{"compound": "Zn4Te2SeS", "space_group": "I-42m", "method": "HSE06+D3", "heat of formation [eV per atom]": -0.67}
{"compound": "Sr4Nb5O15", "space_group": "C2/m", "system": "face: (1 1 1)", "method": "DFT (r2SCAN)", "(111) surface energy (lowest-energy termination) [J m⁻²]": 0.77, "work function of the most stable (111) termination [eV]": 2.13}
{"compound": "Cu3SiTe4", "space_group": "I-42m, #121", "method": "r2SCAN+rVV10", "shear elastic modulus [GPa]": 22, "E [GPa]": 59}
{"compound": "MnP-type PdGe(011) slab", "method": "DFT (r2SCAN)", "hydrogen adsorption energy calculated with the r²SCAN functional [eV]": -0.17, "E_ads of OH (r2SCAN) [eV]": -0.40, "ΔE(H*) − ΔE(OH*) computed with r2SCAN [eV]": 0.23}
{"compound": "Ga2VO4", "space_group": "Imma, #74", "system": "Vac_O^{0}", "method": "r2SCAN+U", "M_tot(with vacancy) − M_tot(pristine) [Bohr magnetons]": 0.00}
{"compound": "Y3In", "space_group": "P63/mmc, #194", "system": "V_Y^{0}", "method": "DFT-PBEsol", "M_tot(with vacancy) − M_tot(pristine) [Bohr magnetons]": 0.00}
{"compound": "CaBeO2", "space_group": "P3121", "system": "(10-10) surface", "method": "DFT (r2SCAN)", "γ_surf [J m⁻²]": 1.45}
{"compound": "hexagonal GaS", "method": "HSE06+D3", "magnetization M [μB/atom]": 0.00}
{"compound": "CuSi23O48", "space_group": "P1, #1", "method": "r2SCAN0", "heat of formation [eV per atom]": -2.92}
{"compound": "Mg3ZnS4", "space_group": "P-43m", "method": "DFT (r2SCAN)", "calculated density [g/cm^3]": 2.54, "energy relative to the most stable decomposition products [meV per atom]": 32, "cohesive energy per atom [eV per atom]": 3.76}
{"compound": "KCaPt6B2", "space_group": "P6/mmm", "method": "r2SCAN+rVV10", "shear elastic modulus [GPa]": 51, "E [GPa]": 140}
{"compound": "Ba2MgGe2O7", "space_group": "P-421m", "method": "r2SCAN+rVV10", "Wulff shape elongation": 1, "degree of flatness of the equilibrium particle shape": 1.236, "proportion of the equilibrium particle surface occupied by the dominant facet type [%]": 33, "average surface energy γ_avg of the Wulff particle [J m⁻²]": 1.10, "energy of formation for a particle 5 nanometres in size [eV per atom]": -2.507, "sphericity of the Wulff shape": 0.95}
{"compound": "Sc10Ga3Sb3", "space_group": "P-62m", "method": "DFT (r2SCAN)", "Wulff shape elongation": 1, "degree of flatness of the equilibrium particle shape": 1.22, "proportion of the equilibrium particle surface occupied by the dominant facet type [%]": 31, "average surface energy γ_avg of the Wulff particle [J m⁻²]": 1.24, "energy of formation for a particle 5 nanometres in size [eV per atom]": -0.595, "sphericity of the Wulff shape": 0.96}
{"compound": "FeNiSi", "space_group": "Pnma", "system": "(210) surface", "method": "RPBE", "ΔE_ads(OH) at the RPBE level [eV]": -0.54, "energy of chlorine adsorption with the revised Perdew–Burke–Ernzerhof (RPBE) functional [eV]": -0.83, "RPBE-calculated ΔE_ads(Cl) − ΔE_ads(OH) [eV]": -0.29}
{"compound": "Hf3Ge2", "space_group": "P4/mbm", "system": "(110) surface", "method": "DFT (r2SCAN)", "work function [eV]": 4.26}
{"compound": "TaMn2", "space_group": "P63/mmc", "system": "(11-20) surface", "method": "DFT (r2SCAN)", "γ_surf [J m⁻²]": 2.45}
{"compound": "Hf3ZrN2(10-1) slab", "space_group": "C2/m, #12", "method": "DFT (r2SCAN)", "work function [eV]": 3.93}
{"compound": "CsInP2S7", "space_group": "C2", "method": "DFT (r2SCAN)", "electron effective mass m* [m_e]": 2.11}
{"compound": "ZrTa2N", "space_group": "P4/nmm", "method": "DFT (r2SCAN)", "mean atomic volume [A^3/atom]": 15.4}
{"compound": "AgBiSCl2", "space_group": "Cmcm, #63", "method": "r2SCAN, over all directions", "electron effective mass m* [m_e]": 0.40}
{"compound": "Hf2CuGe2", "space_group": "C2/m, #12", "method": "DFT (r2SCAN)", "heat of formation [eV per atom]": -0.60}
{"compound": "Au8VO4(AsO4)7", "space_group": "C2, #5", "method": "DFT (r2SCAN)", "mean atomic volume [A^3/atom]": 15.5}
{"compound": "Mo2Te3Se", "space_group": "P63/mmc, #194", "method": "DFT (r2SCAN)", "r2SCAN-calculated ε_inf": 14.87}
{"compound": "W3Be2B2", "space_group": "Immm, #71", "method": "DFT (r2SCAN)", "bulk modulus K [GPa]": 300}